Simulation summary

| formula | system | method | energy relative to the unstrained cell [meV/atom] | mean in-plane stress, positive in tension [GPa] |
|---|---|---|---|---|
| ferroelectric LiTaO3 | biaxially strained by +1% in the (0001) plane, cell otherwise fixed | GGA-PBE | 1.457 | 2.562 |